## Zr$_{2}$La$_{2}$GeO$_{9}$ in C2/m, neutral Ge-on-Zr antisite defect (site 1 of 2), calculated in a cell of 28 atoms
r²SCAN50 results
computed max. energy gap near E$_{F}$: 8.402 eV
computed energy of the lowest unoccupied state relative to the highest occupied state: 8.402 eV

## gallium aluminum selenide GaAlSe$_{3}$, nanosheet
HISS results
computed max. energy gap near E$_{F}$: 3.297 eV
computed energy of the lowest unoccupied state relative to the highest occupied state: 3.297 eV

## barium strontium arsenide BaSr$_{8}$As$_{6}$ in R$\bar{3}$, neutral Ba-on-Sr antisite defect (12-fold site), calculated in a cell of 30 atoms
DD-PBE0 results
computed max. energy gap near E$_{F}$: 1.133 eV
computed energy of the lowest unoccupied state relative to the highest occupied state: 1.133 eV

## Al$_{4}$Ga$_{2}$P$_{3}$As$_{3}$ in Pmm2, neutral Ga-on-Al antisite defect (site 1 of 4), calculated in a cell of 24 atoms
HSE06 results
computed max. energy gap near E$_{F}$: 1.968 eV
computed energy of the lowest unoccupied state relative to the highest occupied state: 1.968 eV

## RuPbTeO$_{6}$ in P312, neutral Li in an interstitial position, calculated in a cell of 27 atoms
r2SCAN results
computed max. energy gap near E$_{F}$: 0.296 eV
computed energy of the lowest unoccupied state relative to the highest occupied state: 0.000 eV

## CuCd2GaS4 in Cm
mTASK results
computed max. energy gap near E$_{F}$: 0.903 eV
computed energy of the lowest unoccupied state relative to the highest occupied state: 0.903 eV

## ordered Ga$_{0.8}$Al$_{0.2}$Sb in I$\bar{4}$m2, Te on the Sb site (site 1 of 3), 1 out of 15
r²SCAN+rVV10 results
computed max. energy gap near E$_{F}$: 0.526 eV
computed energy of the lowest unoccupied state relative to the highest occupied state: 0.000 eV
measured: Ga0.8Al0.2Sb (alloy, F-43m): band gap = 0.94 eV (300 K, cast ingot, p-type 8.6e17 to 2.8e18 cm-3, optical)

## calcium lead hafnium oxide CaPbHf$_{2}$O$_{6}$ in Imm2, Sr on the Ca site, 1 out of 4
GW (G0W0 from r²SCAN) results
computed max. energy gap near E$_{F}$: 4.339 eV
computed energy of the lowest unoccupied state relative to the highest occupied state: 4.339 eV

## Al5NAs3Sb in P1, Bi substituting for Sb, 1 in 4
MN12-SX results
computed max. energy gap near E$_{F}$: 0.230 eV
computed energy of the lowest unoccupied state relative to the highest occupied state: 0.230 eV

## ScGaAlInN4 in Pm
HSE06 results
computed max. energy gap near E$_{F}$: 2.973 eV
computed energy of the lowest unoccupied state relative to the highest occupied state: 2.973 eV

## Mo$_{3}$WS$_{4}$Te$_{4}$ in Cm, neutral W-on-Te antisite defect (site 1 of 4), calculated in a cell of 24 atoms
r²SCAN0 results
remark: doubtful
computed max. energy gap near E$_{F}$: 0.964 eV
computed energy of the lowest unoccupied state relative to the highest occupied state: 0.964 eV

## 6H-ZnS, As on the Zn site (site 2 of 3), 1 out of 24
LDA results
computed max. energy gap near E$_{F}$: 1.302 eV
computed energy of the lowest unoccupied state relative to the highest occupied state: 0.000 eV
measured: undoped ZnS (6H, P63mc): band gap = 3.84 eV

## calcium magnesium titanium oxide CaMg$_{2}$Ti$_{2}$O$_{7}$ in Imm2
DD-r²SCANH results
computed max. energy gap near E$_{F}$: 4.818 eV
computed energy of the lowest unoccupied state relative to the highest occupied state: 4.818 eV

## CaPS$_{3}$, Se on the P site in a sheet, 1 out of 6
N12-SX results
remark: doubtful: the cell's symmetry or starting geometry may have kept it from a lower structure
computed max. energy gap near E$_{F}$: 1.055 eV
computed energy of the lowest unoccupied state relative to the highest occupied state: 1.040 eV
maximum local spin moment: 0.157 μB

## magnesium cadmium zinc oxide Mg$_{3}$CdZn$_{4}$O$_{8}$ in P3m1, neutral O vacancy defect (site 3 of 8), calculated in a cell of 48 atoms
PBEsol results
computed max. energy gap near E$_{F}$: 1.067 eV
computed energy of the lowest unoccupied state relative to the highest occupied state: 1.067 eV

## cadmium mercury zinc sulfide Cd$_{3}$Hg$_{2}$Zn$_{3}$S$_{8}$ in P3m1, neutral Cd-on-Zn antisite defect (site 3 of 3), calculated in a cell of 48 atoms
DD-RSH-CAM+SOC results
computed max. energy gap near E$_{F}$: 1.994 eV
computed energy of the lowest unoccupied state relative to the highest occupied state: 1.994 eV

## rubidium silver selenide RbAg$_{3}$Se$_{2}$ in P$\bar{3}$m1
HSE06 results
computed max. energy gap near E$_{F}$: 2.709 eV
computed energy of the lowest unoccupied state relative to the highest occupied state: 2.709 eV

## Ga$_{4}$BAs$_{5}$ in I$\bar{4}$, neutral As vacancy defect (next to 4 Ga), calculated in a cell of 40 atoms
HSE06 results
computed max. energy gap near E$_{F}$: 0.903 eV
computed energy of the lowest unoccupied state relative to the highest occupied state: 0.000 eV

## Ruddlesden-Popper Ni$_{2}$K$_{3}$F$_{7}$, neutral F vacancy defect (site 2 of 3), calculated in a cell of 24 atoms
DD-r²SCANH results
remark: not the ground state; doubtful
computed max. energy gap near E$_{F}$: 3.759 eV

## magnesium tin oxide MgSn$_{2}$O$_{5}$ in Cmc2$_{1}$, neutral Sn vacancy defect (site 2 of 2), calculated in a cell of 32 atoms
GW (G0W0 from r²SCAN) results
computed max. energy gap near E$_{F}$: 3.784 eV
computed energy of the lowest unoccupied state relative to the highest occupied state: 3.784 eV

## AlPSiS, neutral S-on-P antisite defect in a sheet, calculated in a cell of 48 atoms
HSE12s results
remark: doubtful: the cell's symmetry or starting geometry may have kept it from a lower structure
computed max. energy gap near E$_{F}$: 2.006 eV
cell spin magnetic moment: 1 μB
maximum local spin moment: 0.062 μB

## intermetallic W$_{2}$Fe$_{3}$Al$_{2}$ in R3m, Ru on the Fe site (site 3 of 3), 1 out of 12
M08-SO results
computed max. energy gap near E$_{F}$: 2.530 eV
computed energy of the lowest unoccupied state relative to the highest occupied state: 2.530 eV

## Cs3MgH5 in I4/mcm, Bi substituting for Mg, 1 in 4
HSE06 results
remark: doubtful
computed max. energy gap near E$_{F}$: 1.437 eV

## strontium magnesium nitride SrMg$_{2}$N$_{2}$ in P4mm, Cu on the Mg site, Cu doping level: 25%
HSE06 results
remark: doubtful
computed max. energy gap near E$_{F}$: 1.128 eV
computed energy of the lowest unoccupied state relative to the highest occupied state: 1.128 eV